Simulation summary

r²SCAN predicts that the neutral point defect V_Zn in ZnHgMg2S4 (I-42m) has a change in net magnetic moment per vacancy of 0.00 μ_B.
r2SCAN+U predicts that the neutral point defect v_V in VTi2O4 (Imma) has a change in net magnetic moment per vacancy of -5 μ_B.
r²SCAN gives the neutral point defect V_Si in cubic monocalcium silicate perovskite (Pm-3m) a change in net magnetic moment per vacancy of 2.38 μ_B.
r²SCAN predicts that the neutral point defect V_Ag in AlInAg2Se4 (I-4) has a change in net magnetic moment per vacancy of 0.00 μ_B.
r2SCAN+rVV10 predicts that the neutral point defect V_Ga in GaAgGeSe4 (I-4) has a change in net magnetic moment per vacancy of 1 μ_B.
r²SCAN predicts that the neutral point defect V_O in potassium wolframate (C2/m) has a change in net magnetic moment per vacancy of 0.00 μ_B.
r²SCAN gives a neutral O vacancy in alpha-NiMoO4 (C2/m) a change in net magnetic moment per vacancy of 0.00 μ_B.
r²SCAN gives the neutral point defect v_O in V4Ti2O9 (P-3c1) a change in net magnetic moment per vacancy of 0.00 μ_B.
r²SCAN predicts that the neutral point defect V_N in bismuth(III) azide (P-1) has a change in net magnetic moment per vacancy of 1 μ_B.
r²SCAN gives the neutral point defect V_K in AuK3Te (Pnma) a change in net magnetic moment per vacancy of 0.98 μ_B.
r²SCAN gives the neutral point defect V_O in dilithium cuprate (Immm) a change in net magnetic moment per vacancy of 2 μ_B.
r2SCAN+rVV10 gives the neutral point defect V_S in ZnCu2GeTe3S (Cm) a change in net magnetic moment per vacancy of 0.00 μ_B.